When the gas-phase dissociative ionization e⁻ + Ru(C2H4) → Ru + C2H4⁺ + 2 e⁻ is calculated with PBE0-D3(BJ)//ωB97X-D3(BJ) (remark: not checked against measurements; an atom's spin-orbit lowering may be too small), the thermochemical reaction threshold ΔE(0 K) is 11.76 eV.
When the gas-phase dissociation MoCp(NH2)⁻ → MoCp + NH2⁻ is calculated with ωB97M-V//ωB97X-D3(BJ) (remark: not checked against measurements), the E$_{diss}$ at 0 K is 3.95 eV.
We ran a collision-limit estimate on CCSD(T)//PBE0-D3(BJ) with Lindemann falloff on the gas-phase reaction Sc(Me-amd)Cp2 → Sc(Me-amd)Cp + Cp (Me-amd: N,N'-dimethylacetamidinate) (remark: not checked against measurements) and found that its upper bound on the rate constant as log10(k/s⁻¹), 300 °C, 100 Pa N$_{2}$ is -17.2.
When the surface reaction C$_{2}$H$_{2}$(ads) + O(ads) → CHC(ads) + OH(ads) on Ir(211) is calculated with rev-vdW-DF2 (remark: not checked against measurements), the energy of reaction with all species adsorbed separately is -0.07 eV.
When the ring-opening step cyclo[BBB]* → BBB* on the Ru(10-15) surface is calculated with RPBE//rev-vdW-DF2, the activation energy (E$_{a}$) relative to the adsorbed reactant state is 0.25 eV.
When an isolated pair of neutral Y and Ta atoms (lowest electronic state found, relative to the separate atoms) is calculated with scalar-relativistic ωB97M-V (remark: not checked against measurements; lacks spin-orbit coupling, which matters here), the interaction potential at an internuclear distance of 1.1 Å is 140.2 eV, the interaction potential at an internuclear distance of 1.2 Å is 89.54 eV, the interaction potential at an internuclear distance of 1.3 Å is 57.41 eV, the interaction potential at an internuclear distance of 1.4 Å is 36.05 eV, the interaction potential at an internuclear distance of 1.5 Å is 22.16 eV and the interaction potential at an internuclear distance of 1.6 Å is 13.19 eV.
When the reaction GeCl$_{3}$(NH$_{2}$)(g) + e⁻ → GeCl$_{3}$(g) + NH$_{2}$⁺(g) + 2e⁻ is calculated with r2SCAN-D4//ωB97X-D3(BJ) (remark: not checked against measurements), the thermochemical reaction threshold ΔE(0 K) is 14.37 eV.
We ran r2SCAN+rVV10 on the etch step *Ti + *F → TiF(g) (the Ti is an adatom, and takes F from the terrace) on Ti(0001) with a terrace F coverage of 0.8 nm⁻² (in-plane supercell area: 1.19 nm2) (remark: r2SCAN+rVV10's magnetism here may be an artefact) and found that its zero-point energy correction to the barrier height is -0.01 eV.
We ran HSE06 on r2SCAN+rVV10 geometries on two-layer HfSe$_{2}$ with antiparallel alignment and atomic planes ordered AbC AcB from bottom to top (ε$_{biaxial}$ = +2%, registry given bottom first, anions in caps) (remark: not checked against measurements) and found that its zone-center VBM energy with the top-side vacuum level set to zero is -6.247 eV, its layer-projected weight of the valence band maximum (VBM) on layer 1 from the bottom is 68 %, its layer-projected weight of the valence band maximum (VBM) on layer 2 from the bottom is 32 %, its E$_{CBM}$ at M w.r.t. the vacuum above the top surface is -4.761 eV, its projected weight of the lowest-energy conduction band state on layer 1 from the bottom is 23 % and its projected weight of the lowest-energy conduction band state on layer 2 from the bottom is 77 %.
When polar orthorhombic (Pca21) Hf$_{0.5}$Zr$_{0.5}$O$_{2}$ with Y on 6.25% of the cation sites and compensating vacancies on 1.56% of the O sites (on a (111) polar-phase template at +2% epitaxial strain, in its own energetically favored orientation, one Hf$_{15}$Zr$_{15}$Y$_{2}$O$_{63}$ quasirandom configuration) is calculated with DFT-PBEsol (remark: not checked against measurements), the relative energy with respect to the ferroelectric Pca2_1 film is 0.0 meV per formula unit.
We ran HSE06 on r2SCAN+rVV10 geometries on La dopant on the Zr site at the 180° (100) domain wall in orthorhombic Pca2_1 ZrO$_{2}$ (with the tetragonal pattern reversed and the polar layers in register, charge -1, defect at (0, 0, 0) of the non-polar parent's cell, one defect per 51 Å² of wall, wall moving with oxygen crossing the cation plane) (remark: not checked against measurements; uncorrected for its images' field, which can attract the wall) and found that its E$_{a}$ for the wall step through the defect, easier direction is 0.033 eV, its migration barrier for the domain-wall step through the defect, harder direction is 0.303 eV, its highest overall energy barrier for domain-wall motion past the defect in the easier direction is 0.451 eV and its highest overall energy barrier for domain-wall motion past the defect in the harder direction is 0.518 eV.
We ran PBEsol ΔSCF on r2SCAN+rVV10 geometries on a surface Al atom (bonded to 6 Ni and 3 Al, and to F of the adsorbate; 0.2 Å above the adsorbate-free surface's top heavy atom; one of 4 alike) beside intact adsorbed MoF6 on NiAl(110) (clean surface) (1.08 nm⁻² coverage) (remark: its lab check passed, but had no case like this; partly dissociated, with a bond stretched by over 18%; its calibration, in a metal, may not carry over) and found that its Al 2p3/2 binding energy (referenced to the Fermi level, calibrated to one measured line) is 72.87 eV.